Simulation summary

Crystal & Symmetry & Method & Result \\
\hline
Ca2ThSi8O20 & I422 & r2SCAN & oxygen 2p occupation number per atom 5.2; mean energy of the filled oxygen 2p states measured from the valence band edge -2.59 eV \\
cubic YCoGa$_{3}$ & Pm-3m & r2SCAN & σ$_{abs}$/V for a small spherical nanoparticle in water at λ = 400–700 nm 10 μm²/μm³; σ$_{abs}$/V for a small spherical nanoparticle in water at λ = 700–1350 nm 4.4 μm²/μm³ \\